When an N atom (in H6NSi2; bonded to 2 Si, and to Si of the surface) of reacted trisilylamine (split into SiH3 (on Ge) and H6NSi2 (on Si)) on pristine Si0.5Ge0.5(100) with buckled dimers in a p(2×2) arrangement (coverage 0.82 per nm²) is calculated with PBEsol ΔSCF on r2SCAN+rVV10 geometries (remark: its lab check passed, but had no case like this; one random arrangement of the alloy; other products may be lower), the N 1s BE (vs. E_vac of the adsorbate-free surface, one-point calibration to experiment) is 402.42 eV. We ran PBEsol ΔSCF on r2SCAN+rVV10 geometries on an N atom (bonded to 2 C and Zr, and to Zr of the surface; one of 2 alike) of intact adsorbed Zr(NEtMe)4 on hydroxylated monoclinic ZrO2(-111), with 4.5 bridging OH per nm² (coverage 0.75 per nm²) (remark: its lab check passed, but had no case like this; a bond of the surface opens) and found that its N 1s BE (vs. E_vac of the adsorbate-free surface, one-point calibration to experiment) is 402.39 eV. When a surface N atom (bonded to 2 H, and to O of the adsorbate; donating an H bond to O; 2.0 Å above the adsorbate-free surface's top heavy atom) beside reacted O3 (split into HO2 (with H from the slab, on Hf) and H2NO (with NH2 from the slab, with no bond to the surface)) on aminated monoclinic HfO2(001), with 3.8 bridging NH2 and 3.8 bridging OH per nm² (coverage 0.95 per nm²) is calculated with PBEsol ΔSCF on r2SCAN+rVV10 geometries (remark: its lab check passed, but had no case like this; the surface is metastable, as it has a lower form; other products may be lower; less sure, as electrons probably drifted into a level that the hole pulls down), the N 1s BE (vs. E_vac of the adsorbate-free surface, one-point calibration to experiment) is 406.67 eV. We ran HSE06 ΔSCF on r2SCAN+rVV10 geometries on an N atom (in H5N2Si; bonded to 2 H and N; accepting an H bond from O, donating an H bond to O) of the adsorbed product of the step O-SiH3* + N2H4 → O-SiH2(NHNH2)* + H2 (earlier: SiH3(NiPr2) binds at O-H and loses NiPr2 as HNiPr2) on SiO2(101) (α-cristobalite, single SiOH: 4.9 nm⁻²) (coverage 0.61 per nm²) (remark: its lab check passed, but had no case like this; the product may have lower forms) and found that its N 1s BE (vs. E_vac of the adsorbate-free surface, one-point calibration to experiment) is 406.32 eV. When an N atom (bonded to H, C and Si) of intact adsorbed SiH2(NHtBu)2 on pristine p(2×2)-reconstructed Si(100) with buckled dimers (coverage 0.42 per nm²) is calculated with r2SCAN ΔSCF on r2SCAN+rVV10 geometries (remark: its lab check passed, but had no case like this; at best metastable, as a reacted form is lower), the N 1s BE (vs. E_vac of the adsorbate-free surface, one-point calibration to experiment) is 403.41 eV. When an N atom (in a molecule with no bond to the surface; bonded to 2 C and Si; accepting an H bond from O) of intact adsorbed SiMe3(NEt2) on hydroxylated alpha-phase Al2O3 (0001) with 15.3 × 10¹⁴ bridging OH groups per cm² (coverage 0.73 per nm²) is calculated with HSE06 ΔSCF on r2SCAN+rVV10 geometries (remark: its lab check passed, but had no case like this), the N 1s BE (vs. E_vac of the adsorbate-free surface, one-point calibration to experiment) is 402.87 eV. We ran r2SCAN ΔSCF on an N atom (bonded to 6 Ti at 2.06 to 2.16 Å; 3.0 Å from the defect's centre; 1.1 Å into the electrode from the electrode's outer plane that the polarization points towards) at Cl on O's site (1.5 Å into the orthorhombic Hf0.5Zr0.5O2 from the electrode's outer plane that the polarization points towards) in a stack of TiN(111)–orthorhombic Hf0.5Zr0.5O2–TiN(111) sandwich structure with its oxygen content raised by 5.6 atoms/nm² (remark: atoms' shifts narrowly missed their lab check; one small model of the interface; the oxide has a head-to-head domain wall) and found that its N 1s BE (vs. EF, calibrated to one measured line) is 397.56 eV and its ΔBE of N 1s (reference: mean line inside the electrode, defect absent) is 0.59 eV. We ran PBEsol ΔSCF on r2SCAN+rVV10 geometries on a surface N atom (bonded to 2 Si, and to W of the adsorbate; level with the adsorbate-free surface's top heavy atom; one of 2 alike) beside reacted WF6 (split into F4W (on N) and 2 × F (on Si)) on bare (10-10)-oriented β-Si3N4 surface (coverage 0.76 per nm²) (remark: its lab check passed, but had no case like this; other products may be lower; less sure, as electrons probably drifted into a level that the hole pulls down) and found that its N 1s BE (vs. E_vac of the adsorbate-free surface, one-point calibration to experiment) is 403.15 eV and its N 1s core-level shift with respect to the substrate line is -0.51 eV. When an N atom (in NH2; bonded to 2 H, and to 2 Ni of the surface; one of 2 alike) of the adsorbed product of the step N2H4 → NH2* + NH2* (N2H4 dissociates at its N-N bond) on adsorbate-free Ni(111) (coverage 1.20 per nm²) is calculated with r2SCAN ΔSCF on r2SCAN+rVV10 geometries (remark: the product may have lower forms), the N 1s binding energy (referenced to the Fermi level, calibrated to one measured line) is 397.78 eV. When an N atom (bonded to 3 Si at 1.78 to 1.80 Å; 2.8 Å from the defect's centre; 1.0 Å into the 4H-SiC from the interface at the C face (000-1) of 4H-SiC) at interstitial H (charge -1; 0.5 Å into the amorphous SiO2 from the interface at the C face (000-1) of 4H-SiC) in a stack of SiO2 (nitrided) on SiC (4H polytype, polar planes) is calculated with HSE06 ΔSCF (remark: atoms' shifts narrowly missed their lab check; one small model of the interface; its carriers may lie in a trap of the stack's own; the H stays a proton, with its electrons on the stack's own atoms), the N 1s core-electron binding energy (CEBE) from the 4H-SiC VBM, with one-line calibration to experiment is 395.67 eV. When an N atom (bonded to 2 C, and to La of the surface) of intact adsorbed pyridine on clean hexagonal La2O3(0001) (coverage 0.83 per nm²) is calculated with PBEsol ΔSCF on r2SCAN+rVV10 geometries (remark: its lab check passed, but had no case like this; a little less sure, as it converged slowly), the N 1s BE (vs. E_vac of the adsorbate-free surface, one-point calibration to experiment) is 404.29 eV. When an N atom (bonded to 2 C and Ta, and to Ga of the surface) of intact adsorbed Ta(NMe2)5 on bare (110) face of GaAs (coverage 0.74 per nm²) is calculated with PBEsol ΔSCF on r2SCAN+rVV10 geometries (remark: its lab check passed, but had no case like this), the N 1s BE (vs. E_vac of the adsorbate-free surface, one-point calibration to experiment) is 403.28 eV.